First-principles data

Compound & Case & Method & Remark & Result \\
\hline
near-interface oxygen vacancy at SiO2/4H-SiC(11-20) & d = 4.0 Å from interface 2 into a-SiO2, local coordination 2 × Si & HSE06 & one site in one model & total spin magnetisation in charge state +2 0.00 Bohr magnetons; shortest Si-Si distance across the vacancy in charge state +2 4.51 angstrom \\
Si_3≡Si• defect near the interface of the ZrO2/SiO2/Si(001) stack & 0.6 Å inside the Si from interface 1, where its top (001) surface meets SiO2 & HSE06 & one site in one model & total spin magnetisation in charge state 0 1 Bohr magnetons; d_min of the Si atom (bond to Si, q = 0) 2.348 angstrom; q_IAO(Si), charge state 0 -0.04 e; Hirshfeld spin moment of the Si atom carrying the most spin, charge state 0 0.59 Bohr magnetons \\
O vacancy near the amorphous HfO2/amorphous InGaZn4O7 interface & d = 5.4 Å from interface 1 into a-HfO2, local coordination 3 × Hf & HSE06 & one site in one model; the defect moves or rebonds away from this site & total spin magnetisation in charge state +2 0.00 Bohr magnetons; shortest Hf-Hf distance across the vacancy in charge state +2 3.28 angstrom \\
H-decorated N dangling bond at an Si–N–Si site close to the Si3N4-on-Si(001) interface & 0.1 Å from interface 2 on the Si side & HSE06 & one site in one model & total spin magnetisation in charge state 0 0.00 Bohr magnetons \\
a Si dangling bond (backed by three O) near the interface of SiO2 on Si(001) under 1.5% biaxial compression & 3.3 Å into the amorphous SiO2 from interface 2 & HSE06 & one site in one model & total spin magnetisation in charge state +1 0.00 Bohr magnetons; nearest-neighbour distance of the Si atom (Si–O), q = +1 1.542 angstrom; q_IAO(Si), charge state +1 1.93 e \\
an O vacancy with added S near the interface of amorphous Al2O3 on amorphous InGaZnO4 & 0.4 Å into the amorphous Al2O3 from interface 2 & HSE06 & one site in one model; the defect moves or rebonds away from this site & total spin magnetisation in charge state +3 1 Bohr magnetons; nearest-neighbour distance of the S atom (S–O), q = +3 1.617 angstrom; q_IAO(S), charge state +3 0.55 e; Hirshfeld spin moment of the S atom carrying the most spin, charge state +3 0.58 Bohr magnetons \\
near-interfacial V_In defect with one H atom added, a-Al2O3 on a-In3GaZn2O8 & distance from interface 1 into the amorphous In3GaZn2O8: 2.3 Å & HSE06 & one site in one model; the defect moves or rebonds away from this site & total spin magnetisation in charge state -2 0.00 Bohr magnetons; nearest-neighbour distance of the H atom (H–O), q = -2 1.024 angstrom; q_IAO(H), charge state -2 0.34 e \\
Ta on W's site beside an adatom of H in free-standing monolayer 2H-WS2 & - & HSE06 & the same atoms are lower as another defect; such sites, shapes and spins missed their lab check & N_↑ − N_↓ (q = -1) 1 Bohr magnetons; d_NN(Ta–S), q = -1 2.43 angstrom; Ta Bader charge, charge state -1 1.82 e; d_NN(H–S), q = -1 1.39 angstrom; height of the H atom above the outermost atomic plane (q = -1) 1.12 angstrom; H Bader charge, charge state -1 0.01 e \\
interstitial H near the interface of SiO2 on Si0.75Ge0.25(110) strained to Si & 0.1 Å into the Si0.75Ge0.25 from interface 2, bonded to 2 Si at charge +1, bonded to 1 Si at charge -1 & HSE06 & one site in one model & total spin magnetisation in charge state -1 0.00 Bohr magnetons; nearest-neighbour distance of the H atom (H–Si), q = -1 1.518 angstrom; q_IAO(H), charge state -1 -0.16 e \\
O vacancy near the interface of m-ZrO2(001) on a-SiO2 & 1.5 Å into monoclinic ZrO2 from interface 1, site bonded to 3 Zr & HSE06 & one site in one model & total spin magnetisation in charge state -2 0.00 Bohr magnetons; shortest Zr-Zr distance across the vacancy in charge state -2 3.38 angstrom \\
O vacancy with added NH near the interface of amorphous HfO2 on amorphous In2O3 & distance from interface 1 into the amorphous In2O3: 1.3 Å & HSE06 & one site in one model & total spin magnetisation in charge state 0 0.00 Bohr magnetons \\
V_O with added S near the a-SiO2/a-InGaZnO4 interface (model 2) & distance from interface 1 into the amorphous SiO2: 0.4 Å & HSE06 & one site in one model & total spin magnetisation in charge state +3 1 Bohr magnetons; nearest-neighbour distance of the S atom (S–O), q = +3 1.584 angstrom; q_IAO(S), charge state +3 0.51 e; Hirshfeld spin moment of the S atom carrying the most spin, charge state +3 0.68 Bohr magnetons \\
nitrogen vacancy near the Si2N2O/Si(001) interface & d = 0.7 Å from interface 2 into a-Si2N2O, local coordination 3 × Si & HSE06 & one site in one model; the defect moves or rebonds away from this site & total spin magnetisation in charge state +1 0.00 Bohr magnetons; shortest Si-Si distance across the vacancy in charge state +1 2.43 angstrom \\
Si vacancy in freestanding monolayer WSi2N4 & - & HSE06 & such sites, shapes and spins missed their lab check & N_↑ − N_↓ (q = -1) 1 Bohr magnetons; N_↑ − N_↓ (q = -2) 0.0 Bohr magnetons \\
an O vacancy with added 2 H near the interface of amorphous HfO2 on amorphous InGaZnO4 & 0.0 Å into the amorphous HfO2 from interface 1 & HSE06 & one site in one model; the passivant doesn't stay bonded at the defect; the defect moves or rebonds away from this site & total spin magnetisation in charge state +3 1 Bohr magnetons; Hirshfeld spin moment of the In atom carrying the most spin, charge state +3 0.41 Bohr magnetons \\
substitutional C on the Se site in a freestanding puckered GeSe monolayer & - & HSE06 & such sites, shapes and spins missed their lab check & N_↑ − N_↓ (q = +2) 0.0 Bohr magnetons; d_NN(C–Ge), q = +2 1.80 angstrom; C Bader charge, charge state +2 -1.38 e; N_↑ − N_↓ (q = +1) 1 Bohr magnetons; d_NN(C–Ge), q = +1 1.80 angstrom; C Bader charge, charge state +1 -1.37 e \\
near-interfacial V_O defect with one F atom added, a-Al2O3 on a-InGaZn4O7 & distance from interface 1 into the amorphous Al2O3: 1.9 Å & HSE06 & one site in one model & total spin magnetisation in charge state +1 0.00 Bohr magnetons; nearest-neighbour distance of the F atom (F–Al), q = +1 1.836 angstrom; q_IAO(F), charge state +1 -0.51 e \\
N dangling bond (backed by two Si) with Se in place of the N near the interface of SiO2 on Si3N4 & distance from interface 2 into the amorphous Si3N4: 6.0 Å & HSE06 & one site in one model & total spin magnetisation in charge state +2 0.00 Bohr magnetons; nearest-neighbour distance of the Se atom (Se–N), q = +2 1.925 angstrom; q_IAO(Se), charge state +2 0.18 e \\
complex of Cl_S and an adjacent in-plane V_S in a free-standing 2H-phase MoS2 monolayer & - & HSE06 & such sites, shapes and spins missed their lab check & N_↑ − N_↓ (q = +1) 0.0 Bohr magnetons; d_NN(Cl–Mo), q = +1 2.43 angstrom; Cl Bader charge, charge state +1 -0.52 e; N_↑ − N_↓ (q = 0) 1 Bohr magnetons; d_NN(Cl–Mo), q = 0 2.46 angstrom; Cl Bader charge, charge state 0 -0.53 e \\
O vacancy with added Cl near the interface of orthorhombic Hf0.5Zr0.5O2(100) on amorphous SiO2 & 0.3 Å from interface 1, on the orthorhombic Hf0.5Zr0.5O2 side & HSE06 & one site in one model & total spin magnetisation in charge state +2 1 Bohr magnetons; nearest-neighbour distance of the Cl atom (Cl–Hf), q = +2 2.599 angstrom; q_IAO(Cl), charge state +2 -0.07 e; Hirshfeld spin moment of the O atom carrying the most spin, charge state +2 0.43 Bohr magnetons \\
interstitial H near the interface of Al2O3 on As-terminated In0.5Ga0.5As(001) & 1.3 Å into the In0.5Ga0.5As from interface 2, the lower As-terminated (001) face of In0.5Ga0.5As against Al2O3, bonded to 1 As at charge +1, bonded to 1 As at charge -1 & HSE06 & one site in one model & total spin magnetisation in charge state -1 0.00 Bohr magnetons; nearest-neighbour distance of the H atom (H–As), q = -1 1.516 angstrom; q_IAO(H), charge state -1 0.02 e \\
Al on Sn's site in free-standing monolayer 1T-SnS2 & - & HSE06 & such sites, shapes and spins missed their lab check & N_↑ − N_↓ (q = 0) 1 Bohr magnetons; d_NN(Al–S), q = 0 2.37 angstrom; Al Bader charge, charge state 0 2.35 e; N_↑ − N_↓ (q = -1) 0.0 Bohr magnetons; d_NN(Al–S), q = -1 2.47 angstrom; Al Bader charge, charge state -1 2.34 e \\
one helium atom on free-standing single-layer hexagonal BN containing a single boron vacancy & at the top of the permeation barrier & HSE06-D3(BJ) on r²SCAN+rVV10 geometries & - & magnetic moment from the integrated net spin density 1 Bohr magnetons; size of the largest atomic moment that opposes the main one (in its PAW sphere) 0.66 μB; size of the largest atomic moment (in its PAW sphere) 0.66 μB; theoretical band gap at Γ for a periodic sheet of 71 atoms 3.09 eV \\
interstitial-type O defect near the boundary of non-crystalline Al2O3 on non-crystalline InGa3Zn2O8 & amorphous Al2O3 layer, 2.9 Å away from interface 2, bonded to 2 oxygen when the charge is +2 and to 3 aluminum when it is -2 & HSE06 & one site in one model & total spin magnetisation in charge state -1 1 Bohr magnetons; nearest-neighbour distance of the O atom (O–Al), q = -1 1.916 angstrom; q_IAO(O), charge state -1 -0.57 e; Hirshfeld spin moment of the O atom carrying the most spin, charge state -1 0.64 Bohr magnetons \\
substitutional Si at an inner N site in a freestanding MoSi2N4 monolayer & - & HSE06 & the same atoms are lower as another defect; such sites, shapes and spins missed their lab check & N_↑ − N_↓ (q = +1) 2 Bohr magnetons; N_↑ − N_↓ (q = 0) 1 Bohr magnetons; N_↑ − N_↓ (q = -1) 0.0 Bohr magnetons \\
interstitial-type H defect near the boundary of non-crystalline HfO2 on non-crystalline In3GaZn2O8 & 0.6 Å inside a-HfO2 from interface 1, coordinated by 1 O (q = +1) or by 2 Hf and 1 Zn (q = -1) & HSE06 & one site in one model & total spin magnetisation in charge state -1 0.00 Bohr magnetons; nearest-neighbour distance of the H atom (H–Zn), q = -1 1.878 angstrom; q_IAO(H), charge state -1 -0.37 e \\
interstitial H near the interface of SiO2 on GaN(1-100) & 5.7 Å into the GaN from interface 1, bonded to 1 Ga + 1 N at charge +1, bonded to 3 Ga at charge -1 & HSE06 & one site in one model & total spin magnetisation in charge state -1 0.00 Bohr magnetons; nearest-neighbour distance of the H atom (H–Ga), q = -1 1.773 angstrom; q_IAO(H), charge state -1 -0.24 e \\
silicon monovacancy near the interface of HfO2 with the (001) face of silicon & at a depth of 4.6 Å in the Si from interface 1, between its upper (001) surface and HfO2, site bound to 4 Si & HSE06 & one site in one model; the defect moves or rebonds away from this site & total spin magnetisation in charge state 0 0.00 Bohr magnetons; shortest Si-Si distance across the vacancy in charge state 0 2.34 angstrom \\
near-interface Si dangling bond with three Si back-bonds at HfSiO4/Si(001) & 0.7 Å inside the Si from interface 1, where its top (001) surface meets HfSiO4 & HSE06 & one site in one model & total spin magnetisation in charge state -1 0.00 Bohr magnetons; d_min of the Si atom (bond to Si, q = -1) 2.355 angstrom; q_IAO(Si), charge state -1 -0.29 e \\
Ge DB backed by three Ge atoms near the Ge(001)/GeO2 interface, interface model 2 & 2.3 Å from interface 1 on the Ge side & HSE06 & one site in one model & total spin magnetisation in charge state +1 0.00 Bohr magnetons; d_min of the Ge atom (bond to Ge, q = +1) 2.384 angstrom; q_IAO(Ge), charge state +1 0.18 e \\
complex of one oxygen vacancy and 2 hydrogen atoms near the a-Al2O3/a-SiO2 interface & distance from interface 1 into the amorphous Al2O3: 1.2 Å & HSE06 & one site in one model & total spin magnetisation in charge state 0 0.00 Bohr magnetons \\
O_Cl in free-standing monolayer β-ZrNCl & - & HSE06 & such sites, shapes and spins missed their lab check & N_↑ − N_↓ (q = 0) 1 Bohr magnetons; d_NN(O–Zr), q = 0 2.10 angstrom; O Bader charge, charge state 0 -1.33 e; N_↑ − N_↓ (q = -1) 0.0 Bohr magnetons; d_NN(O–Zr), q = -1 2.13 angstrom; O Bader charge, charge state -1 -1.33 e \\